{"formula": "Hf4C2AsTe", "sg": "P-6m2", "xc": "rev-vdW-DF2", "density of states within about 0.2 eV of the Fermi level [states/eV per atom]": 0.297}
{"formula": "Pd2NiAu", "sg": "R-3m", "case": "(10-10) face, film 4.0 angstroms in thickness", "xc": "HSE06 hybrid DFT", "density of states within about 0.2 eV of the Fermi level [states/eV per atom]": 0.305, "spin polarisation near the Fermi level [%]": -14.00, "largest spin moment on one atom [μB]": 1.487}
{"formula": "L21 MnRh2Al", "xc": "r2SCAN+SOC", "density of states within about 0.2 eV of the Fermi level [states/eV per atom]": 0.573, "largest spin moment on one atom [μB]": 3.799, "largest orbital moment on one atom, in size [μB]": 0.015}
{"formula": "PtPd3Ni4", "sg": "I4/mmm", "case": "(100) face, film 9.4 angstroms in thickness", "xc": "DFT (PBEsol)", "density of states within about 0.2 eV of the Fermi level [states/eV per atom]": 1.636, "spin polarisation near the Fermi level [%]": -65.13, "largest spin moment on one atom [μB]": 0.859}
{"formula": "Cr2ZnC", "sg": "R-3m", "case": "(11-20) face, film 8.4 angstroms in thickness", "xc": "N12", "density of states within about 0.2 eV of the Fermi level [states/eV per atom]": 0.944, "spin polarisation near the Fermi level [%]": 21.70, "largest spin moment on one atom [μB]": 2.555}
{"formula": "Pt2Zn4AlSi", "sg": "P-6m2", "case": "(11-20) face, film 4.2 angstroms in thickness", "xc": "r2SCAN meta-GGA", "density of states within about 0.2 eV of the Fermi level [states/eV per atom]": 0.408}
{"formula": "Pd6ZnSi", "sg": "I4/mmm", "case": "(100) face, film 4.0 angstroms in thickness", "xc": "HSE06 hybrid DFT", "remark": "doubtful", "density of states within about 0.2 eV of the Fermi level [states/eV per atom]": 0.284}
{"formula": "Au3Ag4In2", "sg": "C2/m", "case": "(100) face, film 8.8 angstroms in thickness", "xc": "DFT-LDA", "remark": "doubtful", "density of states within about 0.2 eV of the Fermi level [states/eV per atom]": 0.348}